Simulation summary

At the LDA level, a neutral C-on-B antisite (next to 5 B and 1 C) in B13C2 in R-3m (30-atom cell, C-rich) (remark: doubtful: it includes the strain energy of another functional's geometry) shows a defect formation enthalpy ΔHf of 0.2 eV. According to MACE-MPA-0 (machine-learned potential), AsGa3PSb in P3m1, no. 156 has a compression modulus of 58 GPa. According to PBEsol, GeN4Si2 (010) in P2_1/m, no. 11 (4.5 Å thin film) has a surface energy of 2.7 J m-2. At the PBEsol level, the (0001) surface of 4H-Ag in P63/mmc (4.8 Å film) (remark: doubtful: it includes the strain energy of another functional's geometry) shows a surface energy of 1.0 J m-2. Measurements on Ag (Fm-3m) find a mean surface energy of 1.14 J/m². According to r²SCAN, wurtzite indium(III) arsenide (10-10) in P6_3mc, no. 186 (7.4 Å thin film) has an ionization potential (IP) of 5.1 eV. As measured, InAs (F-43m) has an ionisation energy of 5.42 eV. At the LDA level, strontium hydride (311) in Fm-3m, no. 225 (10.6 Å thin film) shows a calculated band gap Eg of 1.5 eV. At the PBE level, KMnS2 in C2/c, no. 15 shows an average volume per atom of 25 Å^3/atom. According to PBE, a neutral Se-on-Te antisite (Se_Te) (next to 1 Ti and 2 Zr) in a sheet of Se2Te2TiZr (periodic cell with 36 atoms) has a calculated highest occupied to lowest unoccupied eigenvalue gap of 0.000 eV.